First-principles data

A (11-20)-oriented surface of CuPt-ordered InAs0.5Sb0.5 [#160] (film thickness 4.5 Å) was studied in r²SCAN+D3(BJ), where its ionisation energy equals 5.2 eV.